amorphous SiO2 with a surface Si-CH3 density of 4.1 nm⁻², C atom (in a molecule with no bond to the surface; bonded to 3 H and C; one of 4 alike) of intact adsorbed Zr(NEtMe)4, adsorbed at a surface density of 0.69 × 10¹⁴ per cm² by r2SCAN on r2SCAN+rVV10 geometries (remark: one small patch, and a learned potential made the glass) → ground-state Bader charge of C 0.08 e, final-state Bader charge of C, including the core-hole charge -1.08 e, increase in the adsorbate's Bader electron population with the core hole (an overestimate of the charge transfer) 0.04, initial-state ΔBE(C 1s) range across like atoms (max − min) 0.33 eV
Ir(111)-(2×2)-O (θ = 1/4, fcc sites), C atom (bonded to 2 H and 2 C; one of 2 alike) of intact adsorbed (1,3-cyclohexadiene)(methylcyclopentadienyl)iridium, adsorbed at a surface density of 0.98 × 10¹⁴ per cm² by r2SCAN on r2SCAN+rVV10 geometries (remark: the hole is probably overscreened in this small cell) → final-state Bader charge of C, including the core-hole charge -1.06 e, increase in the adsorbate's Bader electron population with the core hole (an overestimate of the charge transfer) 0.39
TiN(100) (clean surface), C atom (bonded to 3 H and Al) of intact adsorbed AlMe3, adsorbed at a surface density of 0.86 × 10¹⁴ per cm² by r2SCAN on r2SCAN+rVV10 geometries (remark: the hole is probably overscreened in this small cell) → final-state Bader charge of C, including the core-hole charge -1.39 e, increase in the adsorbate's Bader electron population with the core hole (an overestimate of the charge transfer) 0.40
β-Si3N4 (P63/m), C on N's site, charge -1, on the N site with 3 Si at 1.73 to 1.74 Å, atom: C with 3 Si at 1.73 to 1.74 Å, part of the defect by r2SCAN → ground-state Bader charge of C -2.77 e
bare Ru(0001), C atom (in C6H14N; bonded to 3 H and C; one of 4 alike) of the adsorbed product of the step SiH3(NiPr2) → SiH3* + NiPr2*, coverage 0.99 per nm² by r2SCAN on r2SCAN+rVV10 geometries (remark: the product may have lower forms) → ground-state Bader charge of C 0.02 e, initial-state ΔBE(C 1s) range across like atoms (max − min) 0.15 eV
clean CoSi2(111) surface with Si–Co–Si trilayer termination, C atom (bonded to 3 H and N; one of 6 alike) of intact adsorbed SiH(NMe2)3, adsorbed at a surface density of 0.91 × 10¹⁴ per cm² by r2SCAN on r2SCAN+rVV10 geometries (remark: at best metastable, as a reacted form is lower; the hole is probably overscreened in this small cell) → final-state Bader charge of C, including the core-hole charge -0.86 e, increase in the adsorbate's Bader electron population with the core hole (an overestimate of the charge transfer) 0.42
uncovered (111) face of copper, C atom (bonded to 2 H, C and Si) of intact adsorbed Si(nPr)(OMe)3, adsorbed at a surface density of 0.67 × 10¹⁴ per cm² by r2SCAN on r2SCAN+rVV10 geometries (remark: the hole is probably overscreened in this small cell) → final-state Bader charge of C, including the core-hole charge -1.37 e, increase in the adsorbate's Bader electron population with the core hole (an overestimate of the charge transfer) 0.27
bare Mo(110), C atom (bonded to H and 2 C, and to Mo of the surface; one of 2 alike) of intact adsorbed RuCp2, coverage 0.89 per nm² by r2SCAN on r2SCAN+rVV10 geometries (remark: partly dissociated, with a bond stretched by over 18%) → ground-state Bader charge of C -0.29 e, final-state Bader charge of C, including the core-hole charge -1.28 e, increase in the adsorbate's Bader electron population with the core hole (an overestimate of the charge transfer) 0.83
uncovered (111) face of platinum, C atom (in C5H5; bonded to H and 2 C, and to Pt of the surface; one of 5 alike) of the adsorbed product of the step RuCp2 → Ru(C5H5)* + C5H5*, adsorbed at a surface density of 0.94 × 10¹⁴ per cm² by r2SCAN on r2SCAN+rVV10 geometries (remark: the program warned about the relaxation's electronic state; the product may have lower forms) → ground-state Bader charge of C -0.07 e, final-state Bader charge of C, including the core-hole charge -1.14 e, increase in the adsorbate's Bader electron population with the core hole (an overestimate of the charge transfer) 0.90, initial-state ΔBE(C 1s) range across like atoms (max − min) 0.29 eV
amorphous Al2O3 with 7.2 OH groups/nm², C atom (bonded to 2 F, and to O and Al of the surface) of intact adsorbed CF2, adsorbed at a surface density of 0.90 × 10¹⁴ per cm² by r2SCAN on r2SCAN+rVV10 geometries (remark: one small patch, and a learned potential made the glass; the surface is metastable, as it has a lower form; at best metastable, as a reacted form is lower; a bond of the surface opens) → ground-state Bader charge of C 1.17 e, final-state Bader charge of C, including the core-hole charge 0.58 e, increase in the adsorbate's Bader electron population with the core hole (an overestimate of the charge transfer) 0.77
H/Si(100)-(2×1) (1 ML, one H per dimer atom), C atom (in C10H14IrO4; bonded to O and 2 C; one of 4 alike) of the adsorbed product of the step Si-H* + Ir(acac)3 → Si-Ir(acac)2* + Hacac, adsorbed at a surface density of 0.85 × 10¹⁴ per cm² by r2SCAN on r2SCAN+rVV10 geometries (remark: the product may have lower forms) → ground-state Bader charge of C 0.69 e, initial-state ΔBE(C 1s) range across like atoms (max − min) 0.10 eV
hydroxylated (-111) face of monoclinic-phase ZrO2 bearing 4.5 bridging OH groups per square nanometer, C atom (bonded to 3 H and O) of intact adsorbed MeOH, adsorbed at a surface density of 0.75 × 10¹⁴ per cm² by r2SCAN on r2SCAN+rVV10 geometries (remark: a bond of the surface opens) → ground-state Bader charge of C 0.45 e, final-state Bader charge of C, including the core-hole charge -0.61 e, increase in the adsorbate's Bader electron population with the core hole (an overestimate of the charge transfer) 0.17
gaseous propionic acid (EtCOOH), C atom (bonded to 2 H and 2 C), isolated molecule by r2SCAN on r2SCAN+rVV10 geometries → ground-state Bader charge of C 0.00 e, final-state Bader charge of C, including the core-hole charge -1.08 e
surface-hydroxylated m-HfO2(-111) (2.3 OH_t and 2.3 OH_br per nm²), C atom (in C8H11O2Si; bonded to H and 2 C; one of 5 alike) of the adsorbed product of the step O-H* + SiPh(OMe)3 → O-SiPh(OMe)2* + MeOH, adsorbed at a surface density of 0.76 × 10¹⁴ per cm² by r2SCAN on r2SCAN+rVV10 geometries (remark: the product may have lower forms) → ground-state Bader charge of C 0.04 e, final-state Bader charge of C, including the core-hole charge -1.24 e, increase in the adsorbate's Bader electron population with the core hole (an overestimate of the charge transfer) 0.11, initial-state ΔBE(C 1s) range across like atoms (max − min) 0.12 eV
distorted, bare (100) slab of cubic TaN, C atom (in C5H7O; bonded to 2 C, and to Ta of the surface) of reacted acetylacetone (enol) (split into C5H7O (on Ta) and OH (on Ta)), adsorbed at a surface density of 0.65 × 10¹⁴ per cm² by r2SCAN on r2SCAN+rVV10 geometries (remark: the thin slab distorts; the surface is metastable, as it has a lower form; other products may be lower) → ground-state Bader charge of C -0.38 e, final-state Bader charge of C, including the core-hole charge -1.22 e, increase in the adsorbate's Bader electron population with the core hole (an overestimate of the charge transfer) 1.12
hydroxylated wurtzite ZnO(0001) surface with 5.6 OH per nm² in bridge sites, C atom (in CH3; bonded to 3 H, and to Zn of the surface) of reacted GaMe3 (split into C2H6Ga (on O) and CH3 (on Zn)), adsorbed at a surface density of 0.92 × 10¹⁴ per cm² by r2SCAN on r2SCAN+rVV10 geometries (remark: the slab has an unscreened polarization field; other products may be lower) → ground-state Bader charge of C -0.33 e, final-state Bader charge of C, including the core-hole charge -1.18 e, increase in the adsorbate's Bader electron population with the core hole (an overestimate of the charge transfer) 0.33
gaseous 2,4-dimethyl-1,3-pentadiene (Hdmpd), C atom (bonded to 2 H and C), molecule in vacuo by r2SCAN on r2SCAN+rVV10 geometries → ground-state Bader charge of C 0.02 e, final-state Bader charge of C, including the core-hole charge -1.22 e
wurtzite AlN (P63mc), interstitial C, charge +4, atom: C with 3 N at 1.38 Å and 3 Al at 2.20 Å, part of the defect by r2SCAN → ground-state Bader charge of C 1.35 e
4H-SiC (P63mc), interstitial C next to interstitial N, 4H polytype, charge -1, on the C site with 4 Si at 1.89 Å, atom: C with 2 C at 1.52 to 1.56 Å and 2 Si at 1.72 to 1.97 Å, part of the defect by r2SCAN → ground-state Bader charge of C -1.29 e
RuAl(110) (clean surface), C atom (in C6H18N3Sn; bonded to 3 H and N; C-N 1.47 Å) of reacted Sn(NMe2)4 (split into C6H18N3Sn (on Al and Ru) and C2H6N (on Al and Ru)), adsorbed at a surface density of 1.00 × 10¹⁴ per cm² by r2SCAN on r2SCAN+rVV10 geometries (remark: other products may be lower) → ground-state Bader charge of C 0.26 e, final-state Bader charge of C, including the core-hole charge -0.83 e, increase in the adsorbate's Bader electron population with the core hole (an overestimate of the charge transfer) 0.56
bare a-InGaZnO4, C atom (bonded to 2 H and C, and to O of the surface) of intact adsorbed C2H4, adsorbed at a surface density of 0.86 × 10¹⁴ per cm² by r2SCAN on r2SCAN+rVV10 geometries (remark: one small patch, and a learned potential made the glass; a bond of the surface opens) → ground-state Bader charge of C 0.62 e, final-state Bader charge of C, including the core-hole charge -0.52 e, increase in the adsorbate's Bader electron population with the core hole (an overestimate of the charge transfer) 0.73
bare (010) surface of NiSi (space group Pnma, b < a and b < c), C atom (bonded to 3 H and C; 3.0 Å above the adsorbate-free surface's top heavy atom; one of 2 alike) of intact adsorbed AlEt3, adsorbed at a surface density of 0.89 × 10¹⁴ per cm² by r2SCAN on r2SCAN+rVV10 geometries (remark: the thin slab distorts; the surface is metastable, as it has a lower form; at best metastable, as a reacted form is lower) → ground-state Bader charge of C 0.01 e, final-state Bader charge of C, including the core-hole charge -1.10 e, increase in the adsorbate's Bader electron population with the core hole (an overestimate of the charge transfer) 0.43, initial-state ΔBE(C 1s) range across like atoms (max − min) 0.31 eV
gaseous diethyl ether (Et2O), C atom (bonded to 2 H, O and C; one of 2 alike), molecule in vacuo by r2SCAN on r2SCAN+rVV10 geometries → ground-state Bader charge of C 0.52 e, final-state Bader charge of C, including the core-hole charge -0.58 e
gaseous tert-butanol (tBuOH), C atom (bonded to 3 H and C; one of 3 alike), molecule in vacuo by r2SCAN on r2SCAN+rVV10 geometries → ground-state Bader charge of C 0.02 e, final-state Bader charge of C, including the core-hole charge -1.10 e, initial-state ΔBE(C 1s) range across like atoms (max − min) 0.14 eV
Ti (P63/mmc), bound vacancy–carbon pair, C adjacent to 6 Ti by r2SCAN → Bader charge on C -2.22 e, QTAIM atomic basin volume of C 13.7 Å³